Calculated properties

With PBEsol, we obtain for Sn5MgS4Te2 [P3m1] a ΔE$_{f}$ of -0.3 eV per atom. With LDA, we obtain for Ca6SnS8 [Fm-3m] (remark: doubtful: it includes the strain energy of another functional's geometry) a ΔE$_{f}$ of -2.0 eV per atom. With WC, we obtain for KAlS2 [Ama2] a ΔE$_{f}$ of -1.3 eV per atom. Calculations on AuClO$_{2}$Sr$_{2}$ [R$\bar{3}$m] with vdW-DF2 yield a ΔE$_{f}$ of -2.5 eV per atom.